DFT results

Formula	System	Functional	Remark	Result
the gas-phase reaction ZnEt2(PMe3) → ZnEt2 + PMe3	-	ωB97M(2)//PBE0-D3(BJ)	not checked against measurements	bond-breaking enthalpy at 298 K 32.4 kJ/mol
gas-phase reaction TiCl3(SH) → TiCl3 + SH	-	ωB97M-V//PBE0-D3(BJ)	not checked against measurements; unsure, as CCSD(T) disagrees	bond-breaking enthalpy at 298 K 247.0 kJ/mol; ΔG (298 K, 1 bar) 205 kJ/mol; ΔG (500 K, 1 bar) 176 kJ/mol; ΔG (700 K, 1 bar) 148 kJ/mol
gas-phase reaction Co(CO)2(NO)(OH2) → Co(CO)(NO)(OH2) + CO	-	PBE0-D3(BJ)	this method missed its lab check; the functionals disagree widely	bond-breaking enthalpy at 298 K 120.8 kJ/mol; ΔS_rxn at 298 K and 1 bar 153 J/(mol K)
gas-phase reaction InHMe2 → InMe2 + H	-	CCSD(T)//PBE0-D3(BJ)	not checked against measurements	bond-breaking enthalpy at 298 K 298.4 kJ/mol
gas-phase reaction GaBr3(AsH3) → GaBr3 + AsH3	-	ωB97M(2)//PBE0-D3(BJ)	this method missed its lab check	bond-breaking enthalpy at 298 K 48.9 kJ/mol
gas-phase reaction AsCl2 → AsCl + Cl	-	PBE0-D3(BJ)	-	bond-breaking enthalpy at 298 K 313.4 kJ/mol; ΔS_rxn at 298 K and 1 bar 113 J/(mol K)
the gas-phase reaction WCl5(SMe2) → WCl5 + Me2S	-	r2SCAN-D4//PBE0-D3(BJ)	this method missed its lab check; spin-orbit coupling is treated only roughly	bond-breaking enthalpy at 298 K 91.8 kJ/mol
gas-phase reaction CoCl2(tmeda) → CoCl(tmeda) + Cl	tmeda: tetramethylethylenediamine	r2SCAN-D4//PBE0-D3(BJ)	-	bond-breaking enthalpy at 298 K 410.0 kJ/mol
gas-phase reaction GaCl2(OMe) → GaCl2 + OMe	-	ωB97M(2)//PBE0-D3(BJ)	not checked against measurements	bond-breaking enthalpy at 298 K 362.3 kJ/mol
gas-phase reaction SiCl2(NHMe2) → SiCl2 + HNMe2	-	r2SCAN-D4//PBE0-D3(BJ)	not checked against measurements	bond-breaking enthalpy at 298 K 120.5 kJ/mol
gas-phase reaction Si(NMe2)(OiPr)3 → Si(NMe2)(OiPr)2 + OiPr	-	CCSD(T)//PBE0-D3(BJ)	not checked against measurements	bond-breaking enthalpy at 298 K 529.3 kJ/mol
gas-phase reaction TeCl(SH) → TeCl + SH	-	r2SCAN-D4//PBE0-D3(BJ)	not checked against measurements; spin-orbit coupling is treated only roughly	bond-breaking enthalpy at 298 K 221.0 kJ/mol